Calculated properties

| Compound | Space group | Functional | Remark | Mean electron effective mass [m_e] |
|---|---|---|---|---|
| C10H8I2N2Ni | C2/c, #15 | HISS+SOC | doubtful | 3.57 |
| MgGaInSe2STe | P1 | HSE06 | - | 0.20 |